{"compound": "Zr3SiO8", "space_group": "P-43m", "method": "r²SCAN", "lattice thermal conductivity in its best direction at 300 K by the Boltzmann equation in r2SCAN [W/(m K)]": 7.43}
{"compound": "AgZn2InTe4", "space_group": "I-42m", "method": "strained cells' stresses (r2SCAN+rVV10)", "longitudinal modulus, as AMSET was given it [GPa]": 73}
{"compound": "NiTeO4", "space_group": "P2/c", "method": "r²SCAN", "bulk modulus [GPa]": 170}
{"compound": "Fe2P3O10", "space_group": "P21/m", "system": "(011) surface", "method": "r2SCAN+U", "surface energy [J/m²]": 0.8}
{"compound": "TbCrTeO6", "space_group": "P-31c", "system": "(10-12) surface", "method": "r2SCAN+U", "remark": "4f levels left out", "ionization potential [eV]": 5.3}
{"compound": "KSrN4", "space_group": "I4_1/amd", "method": "r2SCAN+rVV10", "net magnetic moment [μB per atom]": 0.0}
{"compound": "MnAl3", "space_group": "I4/mmm", "method": "Meep, on r2SCAN", "wire-grid extinction ratio at 365 nm [dB]": 35.4, "wire-grid transmittance at 365 nm [%]": 67}
{"compound": "MgMnGe2O6", "space_group": "R3", "method": "r2SCAN+U", "formation energy [eV per atom]": -2.2}
{"compound": "tetragonal CaWO4", "method": "perturbation theory (r2SCAN)", "electronic permittivity, as AMSET was given it": 3.6}
{"compound": "CuHgSe2", "space_group": "I-42d", "method": "r²SCAN", "formation energy [eV per atom]": -0.2}
{"compound": "Ba2CuUO6", "space_group": "I4/m", "method": "HSE", "computed least direct gap [eV]": 3.16}
{"compound": "V3MoO6", "space_group": "R3", "method": "r2SCAN+U", "computed least direct gap [eV]": 0.84}
{"compound": "CdZnTeS", "space_group": "R3m", "system": "(11-20) surface", "method": "r2SCAN+rVV10", "surface energy [J/m²]": 0.5}
{"compound": "ordered Mg0.4Zn0.6Se0.2S0.8", "space_group": "I-4m2", "method": "r2SCAN+rVV10", "lattice thermal conductivity along a at 300 K by the Boltzmann equation in r2SCAN [W/(m K)]": 15.51, "lattice thermal conductivity along b at 300 K by the Boltzmann equation in r2SCAN [W/(m K)]": 15.51, "lattice thermal conductivity along c at 300 K by the Boltzmann equation in r2SCAN [W/(m K)]": 8.50, "free path beyond which half of the heat is carried at 300 K by the Boltzmann equation in r2SCAN [nm]": 100.8, "mean lattice thermal conductivity with one isotope of each element at 300 K by the Boltzmann equation in r2SCAN [W/(m K)]": 13.86, "share of the heat-carrying phonons' scattering that is by four-phonon collisions at 300 K by the Boltzmann equation in r2SCAN [%]": 13.5}
{"compound": "Mg2ZnTe3", "space_group": "Cc", "method": "DD-r2SCANH with spin-orbit coupling", "computed band gap [eV]": 3.3}
{"compound": "(11-20) rhombohedral BaTiO3 surface", "method": "r²SCAN", "surface energy [J/m²]": 1.2}
{"compound": "LaNiIn4", "space_group": "Cmcm", "method": "r²SCAN", "resistivity at 300 K [μΩ cm]": 23}
{"compound": "YScZn", "space_group": "Pnma", "method": "r2SCAN+rVV10", "volume [Å³ per atom]": 23}
{"compound": "La2Pt4Ga3", "space_group": "Cmce", "method": "r²SCAN", "volume [Å³ per atom]": 19}
{"compound": "D019 Ti3In", "space_group": "P6_3/mmc", "method": "r²SCAN", "bulk modulus [GPa]": 116}
{"compound": "Zr2GeAsTe2", "space_group": "P-4m2", "method": "Eliashberg theory (on r2SCAN's linear response, with PBEsol's spin-orbit correction)", "Sommerfeld coefficient γ in r2SCAN, with any correction for spin-orbit coupling [mJ/(mol K²)]": 4.49, "superconducting temperature by anisotropic Eliashberg theory in r2SCAN, with any correction for spin-orbit coupling [K]": 0.0, "electron-phonon coupling λ": 0.22, "superconducting temperature by isotropic Eliashberg theory in r2SCAN, with any correction for spin-orbit coupling [K]": 0.0, "product of λ and the phonons' mean square energy in r2SCAN, with any correction for spin-orbit coupling [meV²]": 97, "logarithmic mean energy of the phonons that couple in r2SCAN, with any correction for spin-orbit coupling [meV]": 18.3}
{"compound": "ordered Hg0.2Cd0.8Te", "space_group": "I-4", "system": "temperature: 300", "method": "r2SCAN+rVV10", "lattice thermal conductivity in its best direction at 300 K by the Boltzmann equation in r2SCAN [W/(m K)]": 1.46, "mean lattice thermal conductivity with one isotope of each element at 300 K by the Boltzmann equation in r2SCAN [W/(m K)]": 1.40, "share of the heat-carrying phonons' scattering that is by four-phonon collisions at 300 K by the Boltzmann equation in r2SCAN [%]": 31.6, "free path beyond which half of the heat is carried at 300 K by the Boltzmann equation in r2SCAN [nm]": 89.1, "lattice thermal conductivity along a at 300 K by the Boltzmann equation in r2SCAN [W/(m K)]": 1.46, "lattice thermal conductivity along b at 300 K by the Boltzmann equation in r2SCAN [W/(m K)]": 1.46}
{"compound": "Hf4CO", "space_group": "R-3m", "method": "r2SCAN+rVV10, for the best-conducting or the mean polarisation", "remark": "above a zero of ε1 at 1.39 eV that is too damped to count", "energy of the lowest plasmon for the best-conducting or the mean polarisation [eV]": 17.93}
{"compound": "Bi3B5O12", "space_group": "Pnma", "method": "DD-r2SCANH with spin-orbit coupling", "excess of the least direct gap over the band gap by DD-r2SCANH [eV]": 0.07}